Zn adatom layer on the (111) face of iridium, in-plane cell area 1.03 nm² by rev-vdW-DF2 (remark: lies above a mixture of thinner and denser layers in rev-vdW-DF2) => surface work function at 9.7 adsorbates/nm² 4.64 eV, q_Bader per adsorbate (average, 9.7 nm⁻²) 0.23 e, surface work function at 11.6 adsorbates/nm² 4.67 eV, q_Bader per adsorbate (average, 11.6 nm⁻²) 0.22 e, surface work function at 13.6 adsorbates/nm² 4.72 eV, q_Bader per adsorbate (average, 13.6 nm⁻²) 0.20 e